Relaxed structures from a DFT study of Be on B's site next to Si on B's site in BAs (F-43m)

They can include metastable forms and reference structures, such as a clean host or a free molecule. Learned potentials proposed many of the starting structures, and made any amorphous part.

A periodic cell (As128B126BeSi), relaxed in HSE06:
256
Lattice="-9.5425 9.5425 9.5425 9.5425 -9.5425 9.5425 9.5425 9.5425 -9.5425" pbc="T T T"
Be 9.505 9.565 -9.506
As 8.294 8.31 -8.295
B 9.524 7.138 -7.134
B 7.128 9.528 -7.129
As 13.116 5.964 -5.962
As 10.731 8.351 -5.966
As 8.35 10.732 -5.968
As 5.969 13.113 -5.97
As 8.348 5.949 -5.947
As 5.944 8.351 -5.945
B 4.771 4.774 -4.771
B 9.54 4.761 -4.761
B 7.152 7.156 -4.767
B 4.758 9.539 -4.759
B 4.775 14.303 -4.776
As 3.575 3.589 -3.576
As 8.352 3.575 -3.572
As 13.116 3.58 -3.579
As 5.963 5.966 -3.575
As 10.733 5.965 -3.579
As 3.571 8.351 -3.572
As 8.349 8.35 -3.579
As 5.964 10.732 -3.579
As 3.581 13.112 -3.582
B 4.804 2.42 -2.389
B 9.543 2.383 -2.382
B 14.308 2.389 -2.388
B 2.381 4.779 -2.382
B 7.169 4.783 -2.386
B 11.925 4.774 -2.387
B 4.769 7.159 -2.384
B 9.544 7.161 -2.387
B 2.381 9.542 -2.382
B 7.157 9.542 -2.386
B 4.773 11.923 -2.386
B 2.388 14.301 -2.389
As 8.353 1.193 -1.19
As 17.846 1.234 -1.235
As 1.189 3.588 -1.19
As 5.987 3.604 -1.187
As 10.735 3.578 -1.193
As 15.489 3.593 -1.193
As 3.579 5.969 -1.19
As 8.356 5.972 -1.193
As 1.192 8.351 -1.193
As 5.964 8.351 -1.194
As 3.576 10.734 -1.194
As 1.191 13.116 -1.192
As 5.971 13.11 -1.194
As 3.593 15.478 -1.191
As 3.686 1.312 -1.068
As 1.096 17.713 -1.097
B 4.806 -0.007 0.039
B 9.544 0 0
B 14.313 0.001 0
B 7.163 2.388 0.004
B 11.927 2.382 -0.005
B -0.004 4.776 0.003
B 4.783 4.791 0.007
B 9.543 4.772 -0.002
B 14.301 4.78 -0.005
B 2.384 7.159 0.002
B 7.161 7.162 -0.001
B 11.923 7.16 -0.003
B 0.002 9.543 -0.003
B 4.767 9.542 -0.004
B 2.385 11.926 0
B 7.159 11.922 -0.002
B -0.004 14.305 0.003
B 4.784 14.298 0
B 2.412 16.635 0.028
B 2.397 2.449 0.058
As 3.572 -1.193 1.204
As 8.352 -1.19 1.193
As 13.121 -1.192 1.193
As 1.235 1.234 1.238
As 5.987 1.197 1.22
As 10.736 1.19 1.191
As 15.51 1.189 1.191
As -1.191 3.573 1.191
As 3.597 3.623 1.221
As 8.354 3.581 1.195
As 13.121 3.571 1.184
As 1.193 5.968 1.196
As 5.972 5.976 1.196
As 10.735 5.963 1.189
As -1.185 8.35 1.185
As 3.577 8.351 1.193
As 8.349 8.352 1.19
As 1.191 10.734 1.191
As 5.956 10.734 1.185
As -1.197 13.116 1.196
As 3.577 13.116 1.193
As 1.187 15.481 1.221
B 4.771 -2.386 2.387
B 9.543 -2.38 2.381
B 14.309 -2.387 2.389
B 2.403 0.017 2.41
B 7.17 -0.002 2.4
B 11.928 -0.001 2.385
B 0.014 2.405 2.405
B 4.776 2.393 2.398
B 9.544 2.379 2.382
B 14.314 2.38 2.381
B -2.383 4.769 2.382
B 2.385 4.791 2.405
B 7.159 4.774 2.387
B 11.925 4.755 2.369
B 0.001 7.159 2.385
B 4.77 7.161 2.387
B 9.539 7.154 2.382
B -2.37 9.544 2.369
B 2.381 9.543 2.383
B 7.142 9.541 2.372
B 0 11.926 2.387
B 4.767 11.926 2.383
B -2.39 14.311 2.389
B 2.384 14.298 2.399
As -3.549 8.346 3.549
As 8.346 -3.566 3.569
As 13.117 -3.576 3.578
As 5.964 -1.191 3.582
As 10.735 -1.191 3.578
As 3.593 1.194 3.597
As 8.356 1.192 3.586
As 13.121 1.19 3.578
As 1.192 3.593 3.595
As 5.969 3.583 3.586
As 10.735 3.568 3.57
As 13.125 5.937 3.551
As -1.187 5.961 3.576
As 3.579 5.976 3.589
As 8.35 5.963 3.579
As 10.733 8.349 3.568
As 1.193 8.351 3.579
As 5.959 8.352 3.578
As -1.19 10.734 3.577
As 3.57 10.735 3.573
As 8.322 10.74 3.554
As -3.581 13.119 3.58
As 1.19 13.112 3.588
As 5.956 13.126 3.573
B 11.922 7.116 4.732
B -4.727 9.547 4.727
B 9.502 9.536 4.735
B 4.766 -4.768 4.771
B 9.535 -4.752 4.758
B 2.381 -2.382 4.77
B 7.154 -2.382 4.771
B 11.925 -2.384 4.773
B -0.001 0.001 4.771
B 4.78 0.003 4.783
B 9.545 -0.001 4.775
B -2.382 2.38 4.77
B 2.387 2.389 4.776
B 7.159 2.384 4.775
B 11.928 2.38 4.768
B 0.004 4.78 4.783
B 4.77 4.775 4.776
B 9.542 4.755 4.758
B -2.377 7.154 4.767
B 2.385 7.164 4.778
B 7.154 7.157 4.771
B 0.001 9.543 4.772
B 4.759 9.546 4.762
B -2.383 11.929 4.771
B 2.383 11.924 4.774
B 7.144 11.935 4.765
As -5.84 8.237 5.839
As 8.321 -5.92 5.945
As 10.732 5.935 5.949
As 5.945 10.736 5.949
As 5.953 -3.567 5.963
As 10.731 -3.573 5.962
As 3.575 -1.189 5.964
As 8.349 -1.191 5.965
As 1.193 1.192 5.963
As 5.968 1.192 5.971
As 10.736 1.191 5.966
As -1.185 3.571 5.963
As 3.578 3.58 5.968
As 8.348 3.574 5.965
As -3.552 5.937 5.959
As 1.193 5.97 5.971
As 5.961 5.964 5.968
As -1.189 8.348 5.963
As 8.338 8.35 5.97
As 3.577 8.353 5.966
As -3.569 10.735 5.964
As 1.193 10.733 5.967
B 9.483 -7.093 7.145
B 9.514 7.092 7.13
B 7.132 9.56 7.139
B 7.137 -4.752 7.156
B 4.763 -2.379 7.157
B 9.54 -2.383 7.158
B 2.384 0.001 7.156
B 7.159 0.001 7.161
B 0.004 2.382 7.157
B 4.767 2.382 7.159
B 9.542 2.383 7.157
B -2.37 4.755 7.159
B 2.386 4.774 7.16
B 7.143 4.756 7.157
B -4.732 7.116 7.162
B 0.002 7.16 7.161
B 4.771 7.161 7.16
Si -7.168 9.519 7.167
B -2.38 9.542 7.158
B 2.385 9.543 7.158
As 3.571 -3.572 8.348
As 8.346 -3.575 8.349
As 1.191 -1.19 8.348
As 5.963 -1.192 8.349
As -1.191 1.19 8.348
As 3.575 1.191 8.349
As 1.192 3.578 8.349
As -1.19 5.963 8.349
As 3.578 10.734 8.348
As 8.35 1.192 8.351
As 5.954 3.57 8.351
As 8.321 5.939 8.355
As 3.578 5.965 8.351
As -3.569 8.349 8.351
As 1.194 8.352 8.35
As 5.965 8.351 8.353
B 7.136 -7.138 9.528
B 7.156 -2.383 9.541
B -0.001 0 9.541
B 4.77 0 9.541
B 2.382 2.383 9.541
B 7.155 2.384 9.542
B 0.001 4.772 9.541
B 4.76 4.761 9.544
B -2.383 7.154 9.545
B 2.386 7.161 9.54
B 7.133 7.138 9.56
As 5.966 -3.582 10.729
As 3.578 -1.194 10.731
As 1.189 1.193 10.731
As 5.964 1.192 10.732
As -1.196 3.581 10.73
As 3.571 3.575 10.732
As 5.946 5.949 10.737
As -3.58 5.963 10.734
As 1.192 5.972 10.728
B 4.774 -2.389 11.919
B 2.384 -0.001 11.921
B -0.005 2.388 11.921
B 4.771 2.387 11.925
B -2.387 4.774 11.926
B 2.385 4.783 11.915
As 3.577 1.192 13.11
As 1.186 3.604 13.097
B 2.388 2.42 14.28
As 1.068 1.312 15.398

A periodic cell (As128B126BeSi), relaxed in DD-r2SCAN (10.7% exact exchange):
256
Lattice="-9.5469 9.5469 9.5469 9.5469 -9.5469 9.5469 9.5469 9.5469 -9.5469" pbc="T T T"
Be 9.509 9.568 -9.51
As 8.297 8.314 -8.298
B 9.527 7.141 -7.137
B 7.132 9.531 -7.133
As 13.122 5.967 -5.964
As 10.735 8.355 -5.968
As 8.353 10.736 -5.97
As 5.971 13.119 -5.972
As 8.351 5.951 -5.949
As 5.946 8.354 -5.947
B 4.772 4.776 -4.773
B 9.543 4.763 -4.762
B 14.314 4.776 -4.773
B 7.155 7.159 -4.769
B 4.76 9.543 -4.761
B 7.164 11.928 -4.774
B 4.777 14.309 -4.778
As 3.576 3.59 -3.577
As 8.355 3.576 -3.573
As 13.121 3.581 -3.58
As 5.965 5.969 -3.576
As 10.738 5.967 -3.579
As 3.572 8.354 -3.573
As 8.352 8.353 -3.58
As 5.966 10.737 -3.58
As 3.582 13.118 -3.583
B 4.805 2.42 -2.389
B 9.546 2.383 -2.383
B 14.313 2.39 -2.389
B 2.381 4.78 -2.382
B 7.171 4.785 -2.386
B 11.929 4.775 -2.387
B 4.77 7.162 -2.384
B 9.548 7.164 -2.387
B 2.382 9.545 -2.383
B 7.159 9.545 -2.387
B 4.775 11.928 -2.387
B 2.388 14.307 -2.389
As 8.356 1.193 -1.19
As 17.854 1.234 -1.234
As 1.188 3.589 -1.189
As 5.989 3.605 -1.187
As 10.74 3.579 -1.193
As 15.495 3.595 -1.193
As 3.58 5.972 -1.189
As 8.359 5.974 -1.193
As 13.119 5.973 -1.194
As 1.191 8.354 -1.192
As 5.966 8.355 -1.193
As 3.577 10.738 -1.194
As 8.354 10.737 -1.194
As 1.191 13.122 -1.192
As 5.973 13.116 -1.194
As 3.594 15.485 -1.19
As 3.685 1.309 -1.071
As 1.099 17.725 -1.1
B 4.808 -0.007 0.04
B 9.547 -0.001 0.001
B 14.319 0 0.001
B 7.166 2.388 0.004
B 11.932 2.382 -0.004
B 16.686 2.405 -0.014
B -0.005 4.778 0.004
B 4.784 4.792 0.008
B 9.546 4.774 -0.001
B 14.308 4.782 -0.005
B 2.384 7.162 0.002
B 7.163 7.165 0
B 11.928 7.163 -0.002
B 0.002 9.547 -0.003
B 4.768 9.546 -0.003
B 9.545 9.546 -0.001
B 2.385 11.931 0
B 7.162 11.927 -0.001
B -0.005 14.311 0.004
B 4.785 14.304 0
B 2.411 16.643 0.028
B 2.397 2.449 0.06
As 3.573 -1.194 1.205
As 8.355 -1.191 1.194
As 13.126 -1.194 1.194
As 1.234 1.234 1.239
As 5.989 1.197 1.221
As 10.74 1.19 1.192
As 15.516 1.189 1.193
As -1.193 3.574 1.192
As 3.598 3.623 1.221
As 8.357 3.582 1.196
As 13.126 3.572 1.185
As 1.193 5.97 1.197
As 5.974 5.978 1.197
As 10.739 5.965 1.19
As -1.187 8.353 1.186
As 3.577 8.355 1.194
As 8.352 8.356 1.191
As 1.191 10.739 1.193
As 5.958 10.739 1.187
As -1.199 13.122 1.198
As 3.578 13.122 1.195
As 1.187 15.488 1.221
B 4.773 -2.388 2.389
B 9.547 -2.382 2.383
B 14.315 -2.388 2.391
B 2.402 0.018 2.411
B 7.172 -0.002 2.401
B 11.933 -0.001 2.387
B 0.013 2.405 2.407
B 4.778 2.393 2.4
B 9.547 2.38 2.384
B 14.32 2.381 2.382
B -2.385 4.77 2.384
B 2.386 4.792 2.406
B 7.161 4.775 2.388
B 11.93 4.757 2.371
B 0 7.162 2.387
B 4.772 7.164 2.389
B 9.543 7.157 2.383
B -2.372 9.548 2.371
B 2.382 9.547 2.384
B 7.145 9.545 2.374
B -0.001 11.932 2.388
B 4.768 11.931 2.385
B -2.392 14.317 2.391
B 2.385 14.305 2.4
As 8.349 -3.568 3.572
As 13.122 -3.578 3.581
As 5.966 -1.191 3.585
As 10.739 -1.192 3.58
As 3.593 1.194 3.599
As 8.359 1.192 3.588
As 13.126 1.19 3.58
As 1.192 3.595 3.598
As 5.971 3.584 3.588
As 10.74 3.569 3.573
As 13.13 5.939 3.553
As -1.189 5.963 3.579
As 3.58 5.978 3.591
As 8.353 5.966 3.581
As -3.552 8.349 3.551
As 1.193 8.354 3.581
As 5.961 8.355 3.58
As 10.738 8.352 3.571
As -1.192 10.739 3.58
As 3.571 10.739 3.576
As 8.325 10.744 3.557
As -3.583 13.125 3.582
As 1.19 13.118 3.59
As 5.958 13.131 3.575
B 11.927 7.119 4.734
B 9.506 9.54 4.738
B -4.731 9.551 4.73
B 9.538 -4.754 4.762
B 2.382 -2.383 4.773
B 7.157 -2.383 4.774
B 11.93 -2.385 4.776
B -0.002 0 4.774
B 4.781 0.003 4.786
B 9.549 -0.001 4.778
B 2.388 2.39 4.78
B 7.161 2.384 4.778
B 11.933 2.381 4.771
B 0.004 4.782 4.785
B 4.772 4.776 4.779
B 9.546 4.757 4.761
B -2.379 7.156 4.77
B 2.385 7.167 4.781
B 7.157 7.159 4.774
B 0 9.547 4.774
B 4.76 9.55 4.765
B -2.385 11.934 4.774
B 2.383 11.929 4.777
B 7.146 11.94 4.768
As -5.846 8.242 5.845
As 8.325 -5.924 5.948
As 5.955 -3.569 5.966
As 10.735 -3.575 5.966
As 3.576 -1.19 5.968
As 8.352 -1.192 5.968
As 1.193 1.192 5.967
As 5.97 1.192 5.975
As 10.74 1.191 5.969
As -1.186 3.572 5.967
As 3.579 3.581 5.972
As 8.351 3.575 5.968
As -3.554 5.939 5.963
As 10.736 5.938 5.952
As 1.193 5.972 5.974
As 5.963 5.967 5.971
As -1.19 8.352 5.967
As 3.578 8.357 5.97
As 8.341 8.353 5.973
As -3.571 10.739 5.968
As 1.193 10.738 5.97
As 5.947 10.741 5.952
B 9.486 -7.098 7.149
B 9.518 7.096 7.135
B 7.135 9.565 7.144
B 7.14 -4.755 7.16
B 4.765 -2.38 7.161
B 9.544 -2.385 7.162
B 2.384 0.001 7.16
B 7.162 0 7.164
B 0.003 2.382 7.161
B 4.769 2.382 7.163
B 9.546 2.384 7.161
B -2.372 4.757 7.163
B 2.386 4.775 7.164
B 7.146 4.758 7.162
B -4.735 7.119 7.166
B 0.001 7.163 7.165
B 4.773 7.163 7.165
Si -7.171 9.523 7.17
B -2.381 9.546 7.162
B 2.386 9.547 7.162
As 8.349 -3.577 8.353
As 1.191 -1.191 8.353
As 5.965 -1.193 8.353
As 3.576 1.191 8.353
As 8.353 1.192 8.355
As 1.192 3.579 8.353
As 5.956 3.571 8.356
As 8.325 5.941 8.359
As -1.191 5.965 8.354
As 3.578 5.967 8.355
As -3.572 8.352 8.355
As 1.193 8.356 8.355
As 5.967 8.355 8.358
As 3.579 10.739 8.353
B 7.159 -2.385 9.546
B 4.772 0 9.546
B 2.382 2.383 9.547
B 7.157 2.385 9.547
B 0 4.774 9.546
B 4.761 4.763 9.55
B -2.384 7.157 9.55
B 2.386 7.164 9.545
B 7.136 7.142 9.566
As 5.968 -3.584 10.735
As 3.579 -1.195 10.736
As 1.189 1.193 10.737
As 5.966 1.192 10.738
As -1.197 3.582 10.736
As 3.572 3.576 10.738
As -3.582 5.965 10.74
As 1.192 5.974 10.734
As 5.948 5.952 10.742
B 4.776 -2.39 11.925
B 2.384 -0.001 11.927
B -0.005 2.388 11.927
B 4.772 2.387 11.931
B -2.389 4.775 11.932
B 2.385 4.785 11.922
As 3.578 1.193 13.117
As 1.186 3.605 13.104
B 2.388 2.42 14.288
As 1.07 1.309 15.408

A periodic cell (As128B126BeSi), relaxed in r2SCAN:
256
Lattice="-9.5691 9.5691 9.5691 9.5691 -9.5691 9.5691 9.5691 9.5691 -9.5691" pbc="T T T"
Be 9.531 9.59 -9.532
As 8.317 8.333 -8.318
B 9.549 7.158 -7.154
B 7.148 9.552 -7.149
As 8.37 5.965 -5.963
As 13.152 5.981 -5.978
As 5.96 8.374 -5.961
As 10.76 8.374 -5.982
As 8.373 10.761 -5.984
As 5.985 13.149 -5.986
B 4.783 4.787 -4.784
B 9.565 4.774 -4.773
B 14.348 4.788 -4.784
B 7.171 7.175 -4.78
B 11.956 7.18 -4.785
B 4.771 9.565 -4.772
B 9.567 9.569 -4.784
B 7.18 11.955 -4.785
B 4.788 14.342 -4.789
As 3.584 3.598 -3.585
As 8.375 3.584 -3.581
As 13.152 3.589 -3.588
As 5.979 5.983 -3.584
As 10.763 5.981 -3.588
As 3.58 8.374 -3.581
As 8.371 8.373 -3.589
As 5.98 10.762 -3.589
As 3.59 13.148 -3.591
B 4.817 2.426 -2.395
B 9.569 2.389 -2.388
B 14.347 2.396 -2.394
B 2.387 4.792 -2.388
B 7.188 4.796 -2.391
B 11.957 4.786 -2.392
B 4.781 7.178 -2.39
B 9.57 7.18 -2.393
B 2.387 9.568 -2.388
B 7.176 9.568 -2.392
B 4.786 11.956 -2.392
B 2.394 14.34 -2.395
As 8.376 1.196 -1.192
As 17.896 1.236 -1.237
As 1.191 3.598 -1.192
As 6.003 3.613 -1.189
As 10.765 3.588 -1.196
As 15.531 3.603 -1.195
As 3.588 5.986 -1.192
As 8.379 5.988 -1.196
As 13.149 5.986 -1.197
As 1.194 8.373 -1.195
As 5.98 8.374 -1.196
As 3.585 10.763 -1.197
As 8.374 10.762 -1.197
As 5.987 13.146 -1.196
As 1.193 13.152 -1.194
As 3.602 15.521 -1.193
As 3.693 1.312 -1.073
As 1.101 17.767 -1.102
B 4.819 -0.007 0.04
B 9.57 -0.001 0.001
B 14.352 0 0.001
B 7.183 2.394 0.004
B 11.96 2.388 -0.004
B 16.725 2.411 -0.015
B -0.005 4.789 0.004
B 4.796 4.804 0.008
B 9.569 4.785 -0.001
B 14.341 4.793 -0.005
B 2.39 7.179 0.002
B 7.18 7.182 0
B 11.956 7.179 -0.002
B 0.002 9.569 -0.003
B 4.779 9.568 -0.003
B 9.567 9.568 -0.001
B 2.391 11.958 0
B 7.178 11.955 -0.001
B -0.005 14.344 0.004
B 4.796 14.337 0
B 2.417 16.682 0.028
B 2.402 2.455 0.06
As 3.581 -1.196 1.208
As 8.375 -1.194 1.197
As 13.157 -1.196 1.197
As 1.236 1.236 1.241
As 6.003 1.2 1.224
As 10.765 1.193 1.195
As 15.552 1.192 1.195
As -1.196 3.583 1.195
As 3.606 3.632 1.224
As 8.376 3.59 1.199
As 13.157 3.58 1.188
As 1.195 5.984 1.2
As 5.988 5.992 1.2
As 10.764 5.979 1.193
As -1.19 8.373 1.189
As 3.586 8.374 1.197
As 8.372 8.375 1.194
As 1.193 10.764 1.195
As 5.972 10.764 1.189
As -1.201 13.152 1.2
As 3.586 13.152 1.197
As 1.189 15.524 1.224
B 4.784 -2.393 2.395
B 9.569 -2.387 2.388
B 14.348 -2.394 2.397
B 2.408 0.018 2.417
B 7.189 -0.002 2.407
B 11.961 -0.001 2.392
B 0.014 2.411 2.412
B 4.789 2.399 2.405
B 9.57 2.386 2.39
B 14.354 2.386 2.388
B -2.39 4.781 2.389
B 2.392 4.803 2.412
B 7.178 4.786 2.394
B 11.958 4.768 2.377
B 0 7.179 2.393
B 4.783 7.181 2.395
B 9.565 7.174 2.389
B -2.378 9.57 2.377
B 2.387 9.569 2.39
B 7.161 9.567 2.38
B -0.001 11.959 2.394
B 4.779 11.959 2.39
B 2.39 14.338 2.406
B -2.397 14.35 2.396
As 8.368 -3.577 3.58
As 13.153 -3.587 3.589
As 5.98 -1.194 3.593
As 10.764 -1.195 3.589
As 3.602 1.197 3.608
As 8.379 1.195 3.596
As 13.157 1.193 3.589
As 1.194 3.603 3.606
As 5.985 3.593 3.597
As 10.765 3.577 3.581
As -1.191 5.977 3.587
As 3.588 5.992 3.6
As 8.372 5.979 3.59
As 13.161 5.953 3.562
As -3.56 8.369 3.559
As 1.195 8.374 3.59
As 5.975 8.375 3.589
As 10.762 8.372 3.579
As -1.194 10.764 3.588
As 3.58 10.764 3.584
As 8.344 10.769 3.565
As 1.193 13.149 3.598
As -3.592 13.155 3.591
As 5.971 13.162 3.583
B 11.954 7.135 4.745
B -4.741 9.573 4.74
B 9.528 9.562 4.749
B 9.56 -4.765 4.773
B 7.173 -2.389 4.785
B 11.958 -2.391 4.787
B 4.792 0.003 4.797
B 9.571 -0.001 4.789
B 2.393 2.396 4.791
B 7.178 2.39 4.789
B 11.96 2.387 4.782
B 0.004 4.793 4.796
B 4.783 4.788 4.79
B 9.568 4.768 4.772
B -2.384 7.173 4.781
B 2.391 7.183 4.792
B 7.173 7.176 4.785
B 0 9.569 4.786
B 4.771 9.572 4.776
B -2.39 11.962 4.785
B 2.389 11.957 4.788
B 7.163 11.968 4.779
As -5.859 8.261 5.858
As 8.344 -5.937 5.962
As 5.969 -3.578 5.98
As 10.76 -3.583 5.98
As 3.585 -1.193 5.982
As 8.371 -1.195 5.982
As 1.196 1.195 5.981
As 5.984 1.195 5.989
As 10.765 1.194 5.983
As -1.189 3.58 5.981
As 3.588 3.589 5.985
As 8.371 3.583 5.982
As -3.563 5.953 5.976
As 1.196 5.986 5.988
As 5.977 5.981 5.985
As 10.761 5.952 5.966
As -1.193 8.371 5.981
As 3.587 8.376 5.984
As 8.36 8.373 5.987
As -3.579 10.764 5.982
As 1.195 10.763 5.984
As 5.961 10.766 5.966
B 9.508 -7.114 7.166
B 7.156 -4.766 7.177
B 4.776 -2.386 7.177
B 9.566 -2.39 7.178
B 2.39 0 7.177
B 7.178 0 7.181
B 0.003 2.388 7.177
B 4.78 2.388 7.18
B 9.568 2.389 7.177
B -2.378 4.768 7.179
B 2.392 4.786 7.18
B 7.162 4.769 7.178
B -4.746 7.135 7.183
B 9.541 7.112 7.151
B 0.001 7.179 7.182
B 4.784 7.18 7.181
Si -7.187 9.545 7.187
B -2.387 9.568 7.178
B 2.391 9.57 7.179
B 7.151 9.587 7.16
As 8.369 -3.585 8.373
As 1.194 -1.194 8.372
As 5.978 -1.195 8.373
As 3.584 1.194 8.373
As 8.373 1.195 8.375
As 1.195 3.588 8.373
As 5.97 3.58 8.375
As -1.194 5.979 8.373
As 3.587 5.981 8.375
As 8.344 5.955 8.379
As -3.58 8.372 8.375
As 1.196 8.375 8.374
As 5.981 8.374 8.377
As 3.587 10.764 8.372
B 7.176 -2.391 9.568
B 4.783 0 9.568
B 2.387 2.389 9.569
B 7.174 2.39 9.569
B 0 4.785 9.569
B 4.773 4.774 9.572
B -2.39 7.174 9.572
B 2.392 7.18 9.567
B 7.153 7.158 9.588
As 5.981 -3.592 10.76
As 3.587 -1.198 10.761
As 1.191 1.196 10.762
As 5.98 1.195 10.763
As -1.2 3.59 10.761
As 3.58 3.584 10.763
As -3.59 5.979 10.765
As 1.195 5.988 10.759
As 5.962 5.965 10.767
B 2.391 4.796 11.95
B 4.787 -2.396 11.952
B 2.39 -0.001 11.955
B -0.005 2.394 11.955
B 4.783 2.393 11.959
B -2.395 4.786 11.96
As 3.587 1.195 13.148
As 1.189 3.613 13.134
B 2.394 2.426 14.321
As 1.072 1.312 15.444
